DFT results

[LC-ωPBE-D3(BJ)/SMD//B3LYP-D4] the aqueous cleavage of the Ge-H bond of GeH2(SiH3)-H (a cluster model of SiGe) by water, 3 further explicit waters, in pure water, direct path with no adduct (remark: this method missed its lab check; the change with temperature is unreliable; ωB97M-V's barriers for Ge and SiGe are far above those from measured etch rates): log10(k_Eyring/s⁻¹) per bond at 80 °C in pure water = -16.5, log10(k_Eyring/s⁻¹) per bond at 160 °C in pure water = -12.6
[PBE0-D3(BJ)/SMD//B3LYP-D4] aqueous cleavage of the Si-H bond of Si(OSiH3)2(SiH3)-H (a cluster model of silicon's native oxide) by F⁻, associative pathway, 3 additional explicit waters, etchant concentration 1 mol/L (remark: this method missed its lab check; the change with temperature is unreliable): log₁₀(k_TST/s⁻¹) per bond (80 °C, [etchant] = 1 M) = 1.5